## MnCu₂ in Pnma, [100] axis strained uniaxially by +3%
GGA-PBE results
electronic density of states near the Fermi level (within about 0.4 eV): 0.649 states/eV per atom
largest local magnetic moment (spin contribution): 3.265 Bohr magnetons
E(ε) − E(0): 3.781 meV/atom
uniaxial stress (+ tensile, − compressive): 2.704 GPa

## Ta₂W₂SSe₇ in P3m1
r²SCAN+D3(BJ)-ATM results
electronic density of states near the Fermi level (within about 0.4 eV): 0.333 states/eV per atom

## B2 MnZn in Pm3̄m
GGA-PBEsol results
electronic density of states near the Fermi level (within about 0.4 eV): 0.647 states/eV per atom
largest local magnetic moment (spin contribution): 3.071 Bohr magnetons
expt.: Mn0.50Zn0.50 (alloy, β1, CsCl type, Pm-3m): ordered moment = 3.4 μB (for Mn, canted, total Mn moment, neutron diffraction)

## Ta₂W₂Se₅Te₃ in P3m1
PBE+D3(BJ) results
remark: doubtful: the average over energy may be far from the value at the Fermi level itself, and can even change the other way
electronic density of states near the Fermi level (within about 0.4 eV): 0.439 states/eV per atom

## NaYIr₅Ag₅ in Cmm2, P = 6 GPa
PBE+rVV10L results
electronic density of states near the Fermi level (within about 0.4 eV): 0.620 states/eV per atom

## Ga₃B₃N₅P in P3m1, keeping the Al₃B₃N₅P lattice
r²SCAN+rVV10 results
electronic density of states near the Fermi level (within about 0.4 eV): 0.119 states/eV per atom

## WTi₃Se₅TeS₂ in P3m1, [11̄00]–[0001] shear strain: +4.5%
vdW-DF results
electronic density of states near the Fermi level (within about 0.4 eV): 0.368 states/eV per atom

## Pt₈Bi₂Te in P4/mmm, P = 4.5 GPa
LDA (VWN) results
electronic density of states near the Fermi level (within about 0.4 eV): 0.420 states/eV per atom

## ZrNb₂TaSi₈ in C222
GGA-PBE results
electronic density of states near the Fermi level (within about 0.4 eV): 0.303 states/eV per atom

## cubic V₄GaS₈
GGA-PBE results
remark: doubtful: the average over energy may be far from the value at the Fermi level itself, and can even change the other way
electronic density of states near the Fermi level (within about 0.4 eV): 0.405 states/eV per atom
spin polarization near E_F: -27.24 %

## Re₃MoO₁₂ in Im3̄m
revPBE results
remark: doubtful
electronic density of states near the Fermi level (within about 0.4 eV): 0.200 states/eV per atom

## ordered Si₁.₅Ge₀.₅C in Pmm2
GGA-PBEsol results
electronic density of states near the Fermi level (within about 0.4 eV): 0.140 states/eV per atom

## Ta₂NbPS₁₀ in Pmm2, P = 1 GPa
LDA results
remark: doubtful: the cell's symmetry or starting geometry may have kept it from a lower structure
electronic density of states near the Fermi level (within about 0.4 eV): 0.422 states/eV per atom

## η-Ta₂N₃
GGA-PBEsol results
electronic density of states near the Fermi level (within about 0.4 eV): 0.275 states/eV per atom

## Bi₂TaOsO₈ in I4̄
GGA-PBE results
electronic density of states near the Fermi level (within about 0.4 eV): 0.236 states/eV per atom
spin polarization near E_F: -35.15 %
largest local magnetic moment (spin contribution): 0.547 Bohr magnetons

## Fe₂OS in C2/m
GGA-PBE results
electronic density of states near the Fermi level (within about 0.4 eV): 0.474 states/eV per atom
largest local magnetic moment (spin contribution): 2.971 Bohr magnetons

## Nb₃ReS₄Se₄ in P3m1
r²SCAN+D3(BJ) results
electronic density of states near the Fermi level (within about 0.4 eV): 0.639 states/eV per atom

## LuBa₂Cu₃O₆ in P4/mmm, ε_biax = +2% in the (110) plane, all other strains zero
r²SCAN results
electronic density of states near the Fermi level (within about 0.4 eV): 0.425 states/eV per atom
E(ε) − E(0): 8.168 meV/atom
mean in-plane stress (negative in compression): 4.128 GPa

## tennantite (Cu₁₂As₄S₁₃), (001) biaxial strain, ε = +2%
GGA-PBE results
electronic density of states near the Fermi level (within about 0.4 eV): 0.338 states/eV per atom

## Sc3AlB2N6 in Amm2
rev-vdW-DF2 results
electronic density of states near the Fermi level (within about 0.4 eV): 0.146 states/eV per atom

## spinel tricobalt tetrasulfide
GGA-PBEsol results
electronic density of states near the Fermi level (within about 0.4 eV): 0.651 states/eV per atom

## Nb5N6 in P63/mcm, +3% biaxial strain in the (11-20) plane
GGA-PBE results
electronic density of states near the Fermi level (within about 0.4 eV): 0.297 states/eV per atom

## Nb2S2SeTe in P3m1, P3m1 order with 27% unlike pairs
PBE+D3(BJ) results
remark: doubtful
electronic density of states near the Fermi level (within about 0.4 eV): 0.794 states/eV per atom

## ZrTiN2 in C2
GGA-PBE results
electronic density of states near the Fermi level (within about 0.4 eV): 0.399 states/eV per atom